Within r2SCAN+rVV10, a free-standing HfO2 slab (parent phase: tetragonal P42/nmc, orientation: (001), cation layers: 6) (indexing cell 3.6 × 3.6 × 5.2 Å, biaxial strain: +3%, adsorbates: none, symmetry: constrained) (remark: not checked against measurements; keeps its phase only while its symmetry is held; the k-mesh can miss a band edge) is found to have an ionisation energy I (mean of top and bottom faces) of 7.29 eV, an electron affinity averaged over both surfaces of 3.34 eV and a calculated VBM–CBM gap (counting any surface states) of 3.95 eV.
Within one-shot HSE06 on r2SCAN+rVV10 orbitals and geometries, a free-standing (010) film of 3 cation layers cut from polar orthorhombic (Pca21) ZrO2 (polar axis c, bare) (remark: not checked against measurements; it may have no barrier to the lower form; only metastable; the k-mesh can miss a band edge) is found to have a surface ionization potential on the side where the vacuum level lies higher of 8.10 eV, an IE (lower-E_vac face) of 7.78 eV, a depth of the conduction band minimum below the higher of the two surface vacuum levels of 3.19 eV, an EA (lower-vacuum-level face) of 2.86 eV and a calculated VBM–CBM gap (counting any surface states) of 4.92 eV.
a free-standing (101) film of 8 cation layers cut from polar orthorhombic (Pca21) Hf0.5Zr0.5O2 (polar axis c, Hf and Zr in alternate planes, at -3% biaxial strain, with 1 × (OH⁻ added on the positive face and H⁺ added on the negative face) per 35 Å² cell) was studied in HSE06 on r2SCAN+rVV10 geometries (remark: not checked against measurements; sensitive to the arrangement of H; the k-mesh can miss a band edge), where its ionization energy at the positive polar face equals 6.91 eV, its ionization energy of the negative polar surface equals 6.85 eV, its depth of the conduction band minimum below the vacuum level of the positive polar face equals 1.61 eV, its depth of the conduction band minimum below the vacuum level of the negative polar face equals 1.55 eV and its calculated VBM–CBM gap (counting any surface states) equals 5.30 eV.